Computed values

DFT-r2SCAN run on polar o-ZrO2 with 9.38% of the cations replaced by Ce, zero stress, one Zr29Ce3O64 special quasirandom structure (SQS) (remark: not checked against measurements) finished: one third of the trace of the optical dielectric tensor = 5.22